Simulation summary

- amorphous multicomponent oxide with In, Ga and Zn cations in a mole ratio of 1:4:1, O atom (bonded to 1 In and 2 Ga; 3.72 Å from the defect) at an O vacancy holding one H (charge +1; as H on metal; the missing O was bonded to 1 In and 3 Ga; nearest metals Ga at 1.9 Å, Ga at 2.1 Å, Ga at 2.5 Å, In at 2.5 Å and Ga at 3.2 Å): r2SCAN (remark: not checked against measurements; a learned potential made the glass; without the cell's charged background, about 0.2 eV higher per unit of positive charge; with the core hole its sign may differ) initial-state O 1s binding-energy shift (relative to its element's mean in the defect-free film) -0.27 eV, initial-state O 1s binding-energy shift (relative to the same atom without the defect) 0.27 eV
- the aqueous conversion of [Ta(C5H8NO4)(OH)4(H2O)] (octahedral, singlet, ligand bound by 1 carboxyl O, protonated at amine N) to [Ta(C5H7NO4)(OH)3] (octahedral, singlet, ligand bound by 1 amine N and 2 carboxyl O), balanced by liquid water; ligand, in any protonation state: L-glutamate: ωB97M-V/SMD//B3LYP-D4 with no outer waters (remark: not checked against measurements) standard Gibbs energy change at 25 °C -28.9 kJ/mol
- first transition state in the aqueous cleavage of the Ti-N bond of Ti(OH)3-NHTi(OH)3 (a cluster model of the oxidised surface of a nitride of Ti) by H2O2 (keeping its O-O bond), 3 further explicit waters, etchant at 1 mol/L, a path on which the metal first binds the new group; at this point: Ti-O forms: B3LYP-D4/C-PCM magnitude of the imaginary frequency 79 cm-1
- gas-phase dissociation CoFCl(tmeda) → CoCl(tmeda) + F, tmeda: tetramethylethylenediamine: B2GP-PLYP-D3(BJ)//ωB97X-D3(BJ) (remark: not checked against measurements) bond dissociation energy at 0 K 4.89 eV
- unpassivated MgO(100) surface, etch step CF4(g) → CF3 (on 1 Mg and 1 O) + F (on 1 Mg), with the surface's Mg-O parted (CF4 breaking its C-F bond), 1.41 nm² cell: rev-vdW-DF2//r2SCAN+rVV10 (remark: not checked against measurements) adsorption energy before reaction (negative if bound) -0.18 eV, reaction energy (from the separated reactants to the product) -0.47 eV
- β-Ga₂O₃ (C2/m, #12), Au substituting for Ga (Au_{Ga}), on the Ga site with 6 O neighbours at a mean 2.00 Å, net spin 1 μB at charge -1 and 0 μB at charge -2: HSE06 (remark: it has rearranged away from the named sites; a lower electronic state was found; one vibration describes it poorly; such barriers missed their lab check, and real ones can be far lower) classical capture barrier from the configuration-coordinate curves (electron capture at charge -1) 0.46 eV, Marcus capture barrier (electron capture at charge -1) 0.19 eV
- gaseous Nb(CH2)(CH3)2Cl2: ωB97X-D3(BJ) (remark: a species has a lower, rearranged form) dipole moment 0.62 D
- reaction Ir(EtCp)(cod)* → Ir(cyclo[C(CHCH3)CHCHCHCH])(cod)* + H* on Ir(211), cod: 1,5-cyclooctadiene: harmonic transition-state theory on r2SCAN+rVV10//rev-vdW-DF2 (remark: the same calculation in rev-vdW-DF2 missed its lab check on barriers; an adsorbate's ring lies on the surface, and has nearly left its metal) log10 of the forward rate constant in s⁻¹ (200 °C) 6.8, log10 of the forward rate constant in s⁻¹ (300 °C) 8.0, log10 of the forward rate constant in s⁻¹ (400 °C) 8.8, log10 of the backward rate constant in s⁻¹ (300 °C, per site at unit coverages) -3.8